DFT results

Task: estimate the r²SCAN+SOC result for a substitutional antimony impurity at the iridium site in IrGe4 in P3121 (substitution level 1/6) (remark: doubtful: it includes the strain energy of another functional's geometry).
Answer: substitutional energy 3.75 eV

Q: What does r²SCAN+rVV10 give for a substitutional bismuth impurity at the silver site in chalcopyrite AgAlS2 in I-42d (substitution level 1/8)?
A: The substitutional energy is 2.25 eV.